Computed values

crystal, symmetry, case, theory, mean atomic volume [A^3/atom]
Nb2WAl, Fm-3m, -, rev-vdW-DF2, 16.8
hexagonal Ta2NbN3, P-62c, -, LAK, 11.7
cubic Li2RhSb, F-43m, -, HSE06, 14.8
cubic TiRu2Si, Fm-3m, -, PET-OMAD-S (machine-learned potential), 13.1
CsRb3Tl2Ag2Te4, Pm, -, LDA, 35.4
CN, Pnnm, -1.5% biaxial strain in the (010) plane, mBEEF, 6.0
rhombohedral VTiCN, R3m, -, HSE06, 9.1
triclinic Zn6S2TeSe3, P1, +0.75% [001] uniaxial strain, PBEsol, 22.1
Fe2AlGe, Fm-3m, -, LDA, 11.0
orthorhombic SnGeSi4, Imm2, -, GFN1-xTB (tight binding), 23.9
tetragonal KCu2VO4, I-42m, -, r²SCAN+rVV10, 12.4
hexagonal LaCu2Si3, P6/mmm, -, HSEsol, 15.8
NiCoGa2, P4/mmm, -, r²SCAN+rVV10, 11.6
rhombohedral Ti2Ge5C7, R3m, -, r2SCAN, 12.3
monoclinic Cs3KAu2Bi2, Pm, -, PBEsol, 40.4
hexagonal Fe3GaSi2, P6/mmm, under biaxial strain of +1.6% in the (0001) plane, HSE03, 14.5